Calculated properties

## MnPBr [Pca2<sub>1</sub>]
DFT-LDA results
remark: not the ground state
density of states within about 0.4 eV of the Fermi level: 0.828 states/eV per atom
spin polarisation near the Fermi level: -82.89 %
largest spin moment on one atom: 1.224 μB

## Li11Mg [P-6m2]
DFT (PBEsol) results
density of states within about 0.4 eV of the Fermi level: 0.452 states/eV per atom

## rutile-type ruthenium dioxide, point defect N<sub>O</sub>, site fraction 1/16
DFT (PBEsol) results
density of states within about 0.4 eV of the Fermi level: 0.642 states/eV per atom

## Sr<sub>3</sub>Fe<sub>2</sub>O<sub>5</sub>Br<sub>2</sub> [I4/mmm], point defect Cd<sub>Fe</sub>, site fraction 1/4
r2SCAN+rVV10 results
remark: not the ground state; doubtful
density of states within about 0.4 eV of the Fermi level: 0.064 states/eV per atom
spin polarisation near the Fermi level: 18.07 %

## fcc gallium
r2SCAN meta-GGA results
density of states within about 0.4 eV of the Fermi level: 0.369 states/eV per atom

## Cu<sub>3</sub>Co<sub>3</sub>S<sub>4</sub>Se<sub>2</sub> [P3m1]
rVV10 results
density of states within about 0.4 eV of the Fermi level: 0.722 states/eV per atom
spin polarisation near the Fermi level: -6.81 %
largest spin moment on one atom: 0.646 μB

## B1 niobium carbide, neutral point defect Va<sub>Nb</sub>, simulation box of 54 atoms
DFT-LDA results
density of states within about 0.4 eV of the Fermi level: 0.338 states/eV per atom

## Be<sub>3</sub>La<sub>2</sub>As<sub>4</sub> [P-6m2]
WC results
density of states within about 0.4 eV of the Fermi level: 0.215 states/eV per atom

## ordered W<sub>0.25</sub>Mo<sub>0.75</sub>GeSi [P4mm], point defect As<sub>Si</sub> (next to 3 Ge, 3 Mo, 2 Si and 2 W), site fraction 1/8
DFT (PBE) results
density of states within about 0.4 eV of the Fermi level: 0.225 states/eV per atom

## WMo2ReS8 [Pmm2], scandium substituting for molybdenum (site 1 of 2), sublattice concentration 1/4
DFT-LDA results
remark: doubtful
density of states within about 0.4 eV of the Fermi level: 0.144 states/eV per atom

## Ta<sub>3</sub>VSe<sub>8</sub> [C2/m]
DFT-LDA results
density of states within about 0.4 eV of the Fermi level: 0.444 states/eV per atom

## MoOSe [P2<sub>1</sub>3]
PW91 results
remark: doubtful: the average over energy may be far from the value at the Fermi level itself, and can even change the other way
density of states within about 0.4 eV of the Fermi level: 0.838 states/eV per atom